Rb2MoO2F4 [Ama2] was studied in DFT-r2SCAN, where its E$_{hull}$ equals 0.0 meV/atom, its E$_{coh}$ equals 4.61 eV/atom and its theoretical density equals 4.14 g/cc.

Within DFT-r2SCAN, Hf5NbIn2 [I4/mmm] is found to have a Hf 5d orbital occupancy per atom of 3.0, an occupied Hf 5d band center relative to the Fermi level of -1.77 eV, a Nb 4d orbital occupancy per atom of 4.2, an occupied Nb 4d band center relative to the Fermi level of -1.87 eV, an In 5s orbital occupancy per atom of 1.0 and an occupied In 5s band center relative to the Fermi level of -6.21 eV.

Within DFT-r2SCAN, trigonal CsFeInH$_6$ [P312, No. 149] is found to have an electron effective mass m$_n$* (density of states) of 3.2 m_e, a N$_C$ (300 K) of 1.4e+20 cm^-3, an energy difference between the first and second conduction bands of 1.22 eV, a m$_h$* of 11 m_e, a hole density-of-states effective mass of 15 m_e and an effective density of states in the valence band at 300 K of 1.5e+21 cm^-3.

Within DFT-r2SCAN, hexagonal TmCuPb [P6$_3$mc, No. 186] is found to have a 11 component of the elastic stiffness tensor in Voigt notation of 155 GPa, a 12 component of the elastic stiffness tensor in Voigt notation of 64.4 GPa, a 13 component of the elastic stiffness tensor in Voigt notation of 41.0 GPa, a 33 component of the elastic stiffness tensor in Voigt notation of 128 GPa and a 44 component of the elastic stiffness tensor in Voigt notation of 62.1 GPa.

Within DFT-r2SCAN, AgCu2PS4 [Pmn21] is found to have a shear modulus μ of 27.9 GPa, an elastic modulus (E) of 74.8 GPa, a ν of 0.34, a theoretical density of 4.43 g/cc, a bulk modulus B of 77.1 GPa and an A^U of 0.28.

Within DFT-r2SCAN, hexagonal MnMoN$_2$ [P6$_3$/mmc, No. 194] is found to have a bulk modulus B$_0$ of 261 GPa.

Within r²SCAN+U, triclinic InPuCl$_5$ [P1, No. 1] is found to have a ⟨V$_{Bader}$⟩(In) of 24.4 Å3, a ⟨V$_{Bader}$⟩(Pu) of 20.7 Å3 and a ⟨V$_{Bader}$⟩(Cl) of 31.0 Å3.

orthorhombic Ti$_3$MoIr$_2$ [Cmmm, No. 65] was studied in DFT-r2SCAN, where its free-carrier plasma energy without interband screening equals 3.53 eV, its minimum unscreened ħω_p over polarizations equals 3.05 eV, its lowest plasmon energy ħω_pl equals 11.51 eV, its solar absorptance α$_s$ (opaque) equals 39 %, its T$_{vis}$ of a 10 nm film equals 11 % and its width of the photon-energy range with hyperbolic dispersion equals 0.00 eV.

monoclinic Zr$_5$TaN$_6$ [C2/m, No. 12] was studied in DFT-r2SCAN, where its CIELAB lightness L* equals 97, its a* coordinate in CIELAB color space equals -1, its b* equals 7 and its CIELAB chroma C* equals 7.

tetragonal La$_2$Sc$_2$Sn$_2$O [I4/mmm, No. 139] was studied in DFT-r2SCAN, where its magnitude of the O quadrupole coupling constant equals 0.521 MHz and its highest ν$_{NQR}$(O) equals 0.156 MHz.

Within DFT-r2SCAN, hexagonal BaAuZn [P$\bar{6}$m2, No. 187] is found to have a plasma energy of 4.81 eV, a Fermi velocity v$_F$ (rms) of 6.20 ×10⁵ m/s, a λ × ρ$_0$ of 14.7 ×10⁻¹⁶ Ω m², a ħω_p,min of 3.95 eV, a maximum plasma frequency of 5.18 eV and a resistivity–mean free path product along the best axis of 14.2 ×10⁻¹⁶ Ω m².

Within r²SCAN+rVV10, cubic Cr$_2$SnTe$_4$ [Fd$\bar{3}$m, No. 227] is found to have a ⟨V$_{Bader}$⟩(Cr) of 13.1 Å3, a ⟨V$_{Bader}$⟩(Sn) of 31.0 Å3 and a ⟨V$_{Bader}$⟩(Te) of 37.9 Å3.

orthorhombic Ga$_4$CO$_4$ [Cmc2$_1$, No. 36] was studied in DFT-r2SCAN, where its bulk-to-shear modulus ratio equals 2.08, its longitudinal wave speed c$_L$ equals 6.48 km s⁻¹, its transverse speed of sound equals 3.51 km s⁻¹, its Debye velocity equals 3.91 km s⁻¹, its Debye temperature θ$_D$ equals 489 K and its amorphous limit of the lattice thermal conductivity equals 1.3 W/m·K.

rhombohedral Sr$_3$Fe$_2$O$_8$ [R$\bar{3}$m, No. 166] was studied in r²SCAN+U, where its Néel temperature equals 22 K, its mean-field estimate of the ordering temperature equals 40 K, its Θ$_{CW}$ equals 6.3 K, its magnon energy bandwidth equals 12 meV, its spin-wave velocity along the fastest direction equals 3.8 km s⁻¹ and its velocity of the slowest spin waves equals 0.70 km s⁻¹.

orthorhombic La$_2$Ir [Pnma, No. 62] was studied in DFT-r2SCAN, where its width of the photon-energy range with hyperbolic dispersion equals 0.00 eV and its ⟨ε$_2$^inter⟩ (800–2500 nm) equals 37.

trigonal Ag$_4$ZnAl$_7$ [P$\bar{3}$m1, No. 164] was studied in DFT-r2SCAN, where its shear modulus μ equals 38.0 GPa, its elastic modulus (E) equals 101 GPa, its ν equals 0.33, its theoretical density equals 5.84 g/cc, its bulk modulus B equals 96.3 GPa and its A^U equals 0.53.

cubic MgRhPdCu [F$\bar{4}$3m, No. 216] was studied in DFT-r2SCAN, where its optical absorption per unit volume of a small spherical particle in water between 400 and 700 nm equals 17 μm²/μm³ and its optical absorption per unit volume of a small spherical particle in water between 700 and 1350 nm equals 5.4 μm²/μm³.

Within r²SCAN+U+rVV10 shifted to the HSE06 gap, trigonal TlMgMnCl$_6$ [P$\bar{3}$, No. 147] is found to have a calculated onset energy in excess of the band gap E$_g$ of 0.21 eV, a direct absorption onset at α = 10 μm⁻¹ of 1.85 eV, an optical absorption coefficient for vertical transitions at a wavelength of 589 nm of 19 per μm and a limiting efficiency of a 0.5-micrometre-thick solar cell based on the direct absorption spectrum of 21.8 %.

hexagonal MgNi [P6$_3$/mmc, No. 194] was studied in DFT-r2SCAN, where its resistivity–mean free path product along the worst axis equals 15.6 ×10⁻¹⁶ Ω m².

monoclinic Sr$_2$P$_6$O$_{17}$ [P2$_1$, No. 4] was studied in DFT-r2SCAN, where its shear modulus μ equals 27.0 GPa, its elastic modulus (E) equals 62.7 GPa, its ν equals 0.16, its theoretical density equals 3.16 g/cc, its bulk modulus B equals 30.4 GPa and its A^U equals 0.41.

Within DFT-r2SCAN, TiV2Mo3B4 [Amm2] is found to have a Ti 3d partial density of states at the Fermi level per eV per Ti atom of 0.35, a V 3d partial density of states at the Fermi level per eV per V atom of 0.65, a Mo 4d partial density of states at the Fermi level per eV per Mo atom of 0.29 and a B 2p partial density of states at the Fermi level per eV per B atom of 0.063.

SrLa3Al2 [Pmc21] was studied in DFT-r2SCAN, where its free-carrier plasma energy without interband screening equals 1.92 eV, its minimum unscreened ħω_p over polarizations equals 1.71 eV, its lowest plasmon energy ħω_pl equals 11.40 eV, its −ε$_1$/ε$_2$ at 633 nm equals 0.17, its solar absorptance α$_s$ (opaque) equals 41 % and its T$_{vis}$ of a 10 nm film equals 22 %.

trigonal RaSr$_2$Te$_3$ [P$\bar{3}$m1, No. 164] was studied in r²SCAN+rVV10, where its E$_{hull}$ equals 15 meV/atom, its E$_{coh}$ equals 4.19 eV/atom, its theoretical density equals 5.40 g/cc and its formation energy per atom including spin-orbit coupling equals -2.003 eV/atom.

monoclinic Rb$_3$PrBi$_2$Se$_6$ [C2/m, No. 12] was studied in r²SCAN+rVV10, where its ΔE$_f$ equals -1.28 eV/atom.

orthorhombic Gd$_2$Ir$_3$Ge$_5$ [Ibam, No. 72] was studied in DFT-r2SCAN, where its ΔE$_f$ equals -0.77 eV/atom.

Within r²SCAN+rVV10, orthorhombic SrYCuTeS$_2$ [Cmcm, No. 63] is found to have an electron effective mass m$_n$* (density of states) of 1.0 m_e, a N$_C$ (300 K) of 2.6e+19 cm^-3, an energy difference between the first and second conduction bands of 0.31 eV, a m$_h$* of 0.54 m_e, a hole density-of-states effective mass of 1.8 m_e and an effective density of states in the valence band at 300 K of 6.3e+19 cm^-3.

monoclinic RbCu$_4$F$_8$ [C2/m, No. 12] was studied in DFT-r2SCAN, where its J$_s$ equals 0.15 T and its electron spin polarisation at ε$_F$ equals -100 %.

Within DFT-HSE06, monoclinic Cr$_5$Te$_6$Se$_2$ [C2/m, No. 12] is found to have a calculated band-gap energy of 0.00 eV.

Within DFT-r2SCAN, orthorhombic FeRuIr$_4$ [Cmc2$_1$, No. 36] is found to have a magnitude of the spin contribution to the iron magnetic moment in the presence of SOC of 3.12 Bohr magnetons.

orthorhombic HfNbC [Pmn2$_1$, No. 31] was studied in DFT-r2SCAN, where its DOS(E$_F$) (with SOC) equals 0.36 per eV per atom and its atomization energy per atom with SOC equals 7.30 eV/atom.

Within DFT-r2SCAN, monoclinic FeCo$_4$Ga [C2/m, No. 12] is found to have a d ln M/d ln V of 0.53 and a bulk modulus B of 179 GPa.

Within r²SCAN+rVV10, monoclinic Fr$_5$RbH$_6$ [C2/m, No. 12] is found to have an effective mass of electrons of 0.41 m_e.